{"formula": "amorphous InGaZnO4 of low density (5.53 g/cm³)", "case": "In atom (neighbours O at 2.07, 2.09, 2.22, 2.32, 2.35 and 2.39 Å; nearest metal Ga at 2.91 Å; 3.73 Å from the defect) at interstitial H (charge 0; as H on metal; nearest metals Zn at 1.8 Å, Zn at 1.8 Å, Zn at 3.4 Å, Zn at 3.4 Å and Ga at 3.5 Å)", "xc": "HSE06 on r²SCAN geometries", "remark": "a learned potential made the glass; this form is never the stable one in HSE06", "s contribution to the local spin moment in the PAW sphere [electrons]": -0.001, "on-site p spin magnetisation within the PAW radius [electrons]": -0.001, "on-site d spin population (PAW sphere) [electrons]": 0.000}